{"compound": "tetragonal Ag6SiSO8", "space_group": "I4_1/amd", "system": "Nb dopant on an Ag site (NbAg) (5-fold site), substitution level 1/12", "method": "rVV10", "remark": "doubtful", "total spin magnetic moment of the cell [μB]": 0.473, "largest local magnetic moment (spin contribution) [μB]": 0.501}
{"compound": "MgSc6HfO12", "space_group": "C2", "system": "neutral Hf-on-Sc antisite (site 2 of 4), 40-atom cell", "method": "TASK", "total spin magnetic moment of the cell [μB]": 1, "largest local magnetic moment (spin contribution) [μB]": 0.447}
{"compound": "orthorhombic SrGa4O7", "space_group": "Pmn2_1", "system": "neutral Ga vacancy defect (VGa) (site 1 of 2), cell size N_atoms = 48", "method": "PBEsol", "total spin magnetic moment of the cell [μB]": 1, "largest local magnetic moment (spin contribution) [μB]": 0.445}
{"compound": "trigonal Hf3Sn2S5Se5", "space_group": "P3m1", "system": "Ga dopant on a Sn site (GaSn) (site 2 of 2), substitution level 1/6", "method": "rVV10", "remark": "doubtful", "total spin magnetic moment of the cell [μB]": 0.147, "largest local magnetic moment (spin contribution) [μB]": 0.033}
{"compound": "orthorhombic CuTa2O6", "space_group": "Immm", "system": "Sn dopant on a Ta site (SnTa), substitution level 1/8", "method": "r2SCAN+D3(BJ)-ATM", "total spin magnetic moment of the cell [μB]": 3, "largest local magnetic moment (spin contribution) [μB]": 0.668}
{"compound": "rhombohedral Cu3P2O8", "space_group": "R3", "system": "Ge dopant on a P site (GeP) (site 2 of 2), substitution level 1/4", "method": "PBEsol", "remark": "not the ground state", "total spin magnetic moment of the cell [μB]": 3, "largest local magnetic moment (spin contribution) [μB]": 0.585}
{"compound": "Ti4AlN3 MAX phase", "system": "S dopant on a N site (SN) (site 2 of 2), x_S = 4.17%", "method": "PBEsol", "remark": "doubtful: the moment doesn't fit the electron count, so bands are partly filled on this k-mesh", "total spin magnetic moment of the cell [μB]": 0.552, "largest local magnetic moment (spin contribution) [μB]": 0.037}
{"compound": "Mg2Mo3O8", "space_group": "P63mc", "system": "Mn substituting for Mo, 1 in 6", "method": "AM05+U", "remark": "doubtful: a label or description may not fit the structure that was computed", "total spin magnetic moment of the cell [μB]": 1, "largest local magnetic moment (spin contribution) [μB]": 2.555}
{"compound": "orthorhombic KNbO3", "space_group": "Amm2", "system": "Si dopant on an O site (SiO) (6-fold site), substitution level 1/18", "method": "BLYP", "total spin magnetic moment of the cell [μB]": 2}
{"compound": "tetragonal Pb6CdTe7", "space_group": "I4/mmm", "system": "neutral Pb vacancy defect (VPb) (site 3 of 3), cell size N_atoms = 28", "method": "PBEsol", "remark": "doubtful: the moment doesn't fit the electron count, so bands are partly filled on this k-mesh", "total spin magnetic moment of the cell [μB]": 0.860, "largest local magnetic moment (spin contribution) [μB]": 0.227}
{"compound": "orthorhombic KHS", "space_group": "Cmcm", "system": "P dopant on a S site (PS), substitution level 1/8", "method": "BEEF-vdW", "total spin magnetic moment of the cell [μB]": 1.001, "largest local magnetic moment (spin contribution) [μB]": 0.362}
{"compound": "monoclinic Li4Ca2MgSi2N6", "space_group": "C2/m", "system": "In dopant on a Si site (InSi), substitution level 1/4", "method": "SCAN", "total spin magnetic moment of the cell [μB]": 1, "largest local magnetic moment (spin contribution) [μB]": 0.187}
{"compound": "orthorhombic SrFeGa4", "space_group": "Pmma", "system": "Ge dopant on a Ga site (GeGa) (4-fold site), substitution level 1/16", "method": "HSE06", "remark": "doubtful: a label or description may not fit the structure that was computed", "total spin magnetic moment of the cell [μB]": 7.782}
{"compound": "NaSrGaF6", "space_group": "P312", "system": "neutral F vacancy, 27-atom cell", "method": "MVS", "total spin magnetic moment of the cell [μB]": 1, "largest local magnetic moment (spin contribution) [μB]": 0.279}
{"compound": "tetragonal Ba2OTe", "space_group": "P4/nmm", "system": "Sb dopant on a Te site (SbTe), x_Sb = 25%", "method": "r²SCAN", "total spin magnetic moment of the cell [μB]": 1, "largest local magnetic moment (spin contribution) [μB]": 0.284}
{"compound": "trirutile-type MgTa2O6", "system": "Cd dopant on a Ta site (CdTa), substitution level 1/8", "method": "SCAN+rVV10", "remark": "doubtful: the moment doesn't fit the electron count, so bands are partly filled on this k-mesh", "total spin magnetic moment of the cell [μB]": 2.779, "largest local magnetic moment (spin contribution) [μB]": 0.311}